DFT results

[DFT (PBEsol)] tetragonal MgAu2SnTe4 (I-4): compression modulus = 48 GPa
[DFT (PBEsol)] tetragonal AuCu2AsTe4 (I-42m): compression modulus = 60 GPa
[HSE06 hybrid DFT] cubic NbMnRuIr (F-43m): compression modulus = 242 GPa
[HSE06 hybrid DFT] monoclinic NbNiPt (C2/c): compression modulus = 240 GPa
[DFT (PBEsol)] trigonal Hf2Ta3VC6 (P3m1): compression modulus = 304 GPa
[MACE-MPA-0 (machine-learned potential)] tetragonal BeCd4Se5 (I-4): compression modulus = 45 GPa
[PET-OMAD-S (machine-learned potential)] monoclinic ordered AgAlSe1.5Te0.5 (C2): compression modulus = 55 GPa
[PET-MAD-S 1.6 (machine-learned potential)] tetragonal AgY2AsTe2 (I-4m2): compression modulus = 42 GPa
[DFT (PBEsol)] rhombohedral SnHgSe2 (R3m): compression modulus = 59 GPa
[r2SCAN meta-GGA] tetragonal AlNO4 (I-4): compression modulus = 57 GPa
[r2SCAN meta-GGA] In2SSe2 (Imm2): compression modulus = 24 GPa
[DFT (PBEsol)] tetragonal Hf3NbRh2 (P4/mmm): compression modulus = 173 GPa